First-principles data

Zn2CuPd5 [Pbam] / r2SCAN meta-GGA / real part ε1 of the complex permittivity for 633 nm light -6.6 / imaginary dielectric function ε2(633 nm) 18
Ga2Pd2LaBa [P-3m1] / r2SCAN meta-GGA / real part ε1 of the complex permittivity for 633 nm light -8.7 / imaginary dielectric function ε2(633 nm) 8.9
Mg7Sr3Ge4 [C2/m] / r2SCAN meta-GGA / real part ε1 of the complex permittivity for 633 nm light 7.7 / imaginary dielectric function ε2(633 nm) 19
ZnPtMg [Imma] / r2SCAN meta-GGA / real part ε1 of the complex permittivity for 633 nm light -8.7 / imaginary dielectric function ε2(633 nm) 11